Computed values

| crystal | space group | case | method | remark | result | experiment |
|---|---|---|---|---|---|---|
| orthorhombic ordered Hf0.5Ti0.5VGe | Cmcm | - | r2SCAN | - | cell volume per atom 15.7 Å³ per atom | - |
| monoclinic Ag2In2SiS6 | Cc | - | HSE06 | - | theoretical maximum gap around the Fermi energy 2.201 eV; theoretical E_gap (HOMO-LUMO) 2.201 eV | band gap 2.41 eV (monoclinic) |
| hexagonal Pd2AuZn6 | P-62m | - | PET-OMAD-S (machine-learned potential) | - | ΔH_f -0.30 eV per atom | - |
| ZnTe | Pmmn | (010) surface, 19.8 Å film | BEEF-vdW | - | ionization potential 5.31 eV | ZnTe (cubic): ionisation energy 5.76 eV (298 K, photoelectric threshold) |
| tetragonal CuAl8 | I4/mmm | - | PET-OMAD-S (machine-learned potential) | - | shear modulus (VRH average) 35.77 GPa; Young's modulus E in the Hill approximation 93.54 GPa; elastic stiffness coefficient c11 130.6 GPa; elastic stiffness coefficient c12 53.25 GPa; elastic stiffness coefficient c13 58.85 GPa; elastic stiffness coefficient c33 125.8 GPa | - |
| rhombohedral ordered Sc0.2In0.6Ga0.2N | R3m | (11-20) slab, 6.9 Å thin film | HISS | doubtful: it includes the strain energy of another functional's geometry | surface energy 1.56 J/m2 | - |
| tetragonal ordered Mg0.5Zn0.5S | I-42d | neutral zinc-site vacancy, supercell of 32 atoms | HSE06 | - | theoretical maximum gap around the Fermi energy 2.810 eV; theoretical E_gap (HOMO-LUMO) 0.000 eV; net magnetic moment of the simulation cell (spin only) 2 Bohr magnetons; highest spin magnetic moment among all atomic sites 0.293 Bohr magnetons | - |
| Ca3NTe | R-3m | Br substituting for Te, 1 in 7 | PBEsol | - | near-Fermi-level density of states (DOS, window half-width ≈ 0.4 eV) 0.433 states/eV per atom | - |
| trigonal YScAu2Ge2 | P3m1 | (11-20) slab, 6.5 Å thin film | HSE06 | doubtful: it includes the strain energy of another functional's geometry | surface energy 1.42 J/m2 | - |
| orthorhombic Y6Ni6AlGa2 | Immm | - | PET-OMat-S (machine-learned potential) | - | transverse wave speed c_T in a polycrystalline solid 2.261 km s⁻¹; Debye temperature from elastic wave velocities 284.9 K | - |
| VPt4 | I4/m | (101) surface, 9.8 Å film | vdW-DF-cx | - | work function Φ 5.30 eV | - |
| Sc3RhGaAl2Ge2 | Amm2 | - | PBEsol | - | near-Fermi-level density of states (DOS, window half-width ≈ 0.4 eV) 0.349 states/eV per atom; shear modulus (VRH average) 78.52 GPa; Young's modulus E in the Hill approximation 191.2 GPa; Voigt-Reuss-Hill Poisson ratio ν_VRH 0.218; longitudinal sound velocity v_l (polycrystalline) 6.283 km s⁻¹; transverse wave speed c_T in a polycrystalline solid 3.775 km s⁻¹ | - |